First-principles data

PdBa (P6_3/mmc) by DFT (PBEsol) → formation energy -0.53 eV/atom